PET-MAD, harmonic (on a structure that the potential relaxed and DFT didn't) predicts that SrGa2Sn4 (Amm2) (element: Sr) has a lowest Γ-point optical phonon frequency from a machine-learned potential (negative if imaginary) of 37 cm⁻¹, an ω_max(Γ) (MLIP, no LO-TO splitting) of 207 cm⁻¹, a lowest phonon frequency at cell-doubling wavevectors from a machine-learning potential (negative if imaginary) of 30 cm⁻¹, a frequency of the most unstable phonon mode with a machine-learned interatomic potential (negative, or 0 if all modes are stable) of 0 cm⁻¹, a phonon ω_max (MLIP) of 210 cm⁻¹ and an average phonon frequency from a machine-learning interatomic potential of 119 cm⁻¹. anisotropic Eliashberg theory in PBEsol gives BaAg2 (P6/mmm) a Tc obtained by solving the anisotropic Eliashberg equations of 0.0 K. r²SCAN+rVV10 predicts that NaPF6 (P6_3, hexagonal) has a mass density of 2.49 g/cm³, a decomposition energy (negative if stable) of 27 meV atom⁻¹ and a cohesion energy of 4.22 eV per atom. Experimentally, NaPF6 (Fm-3m) has a density of 2.369 g/cm³ (298 K). r2SCAN predicts that LiMoAlSi (I-4m2, tetragonal) has a mean atomic volume of 13 Å^3/atom. r2SCAN gives KAs8 (P-3m1, trigonal) a width of the energy window where the principal components of Re ε differ in sign of 0.15 eV, a chroma C* of 6, a CIELAB lightness of 78, a CIELAB a* of 3, a b* value of 5 and a plasma energy (minimum over polarisation directions) of 1.03 eV. PBE gives Th2Pd2Se (I4/mmm, tetragonal) a mass density of 10.69 g/cm³, a decomposition energy (negative if stable) of -5 meV atom⁻¹, a cohesion energy of 5.68 eV per atom and a DOS(EF) of 0.42 per eV per atom. HSE06 gives MgCN2 (R-3m, rhombohedral) a calculated bandgap energy of 5.2 eV. HSE06 gives Te7O12F4 (P1) a calculated minimum direct energy gap of 4.57 eV and a calculated band gap including spin-orbit coupling of 4.26 eV. Boltzmann equation in r²SCAN predicts that zircon-type YVO4 has a mean phonon thermal conductivity at 600 K calculated with the r2SCAN functional of 4.6 W m-1 K-1. DD-r²SCANH with spin-orbit coupling gives rutile SnO2 (P4_2/mnm, tetragonal) a calculated bandgap energy of 4.0 eV. Measurements on it find a band gap of 3.5 eV (n-type electrode). G0W0 with spin-orbit coupling gives Cs2Se3S2 (P212121) a calculated bandgap energy of 2.5 eV. HSE06 gives CuAuS (Cmcm, orthorhombic) a calculated minimum direct energy gap of 1.18 eV and a mass density of 7.40 g/cm³. r²SCAN+rVV10 predicts that SrIrAs (P2_13, cubic) has a mass density of 8.52 g/cm³, a cohesion energy of 5.08 eV per atom and a DOS(EF) of 0.207 per eV per atom. r²SCAN+rVV10 predicts that Li6Al5H5 (R-3m, rhombohedral) has a charge-current spin polarization Pj (majority spin positive) of 0.0 %, an rms Fermi velocity of 9.30 10⁵ m/s, a smallest principal plasma frequency of 0.22 eV, a bulk resistivity times mean free path, ρ0λ of 21.5 10⁻¹⁶ Ω m², a resistivity times electron mean free path along the axis where the product is smallest of 14.4 10⁻¹⁶ Ω m² and a plasma frequency maximized over polarization directions of 6.02 eV. r²SCANh predicts that CuCrF6 (R-3, rhombohedral) has a mean atomic volume of 11 Å^3/atom. r2SCAN gives Sr2UN3Cl (P6_3/mmc, hexagonal) a mass density of 5.79 g/cm³, a decomposition energy (negative if stable) of -72 meV atom⁻¹ and a cohesion energy of 5.28 eV per atom. r2SCAN gives NbH (I-4m2) a mass density of 7.49 g/cm³, a decomposition energy (negative if stable) of 21 meV atom⁻¹, a cohesion energy of 4.64 eV per atom and a DOS(EF) of 0.23 per eV per atom. Measurements on NbH (phase not stated) find a density of 7.6 g/cm³. r²SCAN+rVV10, for the best-conducting or the mean polarisation gives Sc2InN (P6_3/mmc, hexagonal) a lowest plasmon energy (best-conducting or mean polarization) of 13.04 eV. r²SCAN+rVV10 gives LuCoC2 (Amm2, orthorhombic) a plasma frequency maximized over polarization directions of 3.29 eV and a range of the plasma energy ħω_p over all directions (highest minus lowest) of 1.20 eV. r2SCAN predicts that SrBi (Fm-3m, cubic) has a formation energy of -0.7 eV per atom. r2SCAN gives Y5Pt3 (Pnma) a magnetization M of 0.0 μB per atom. HSE06 gives (HF)3(NF3) (P2_1, monoclinic) a calculated bandgap energy of 9.3 eV. HSE06 gives LaBrCl2 (P2_1/m, monoclinic) a calculated minimum direct energy gap of 5.15 eV. HSE06 gives LuBiO3 (R3c, rhombohedral) a calculated minimum direct energy gap of 4.42 eV.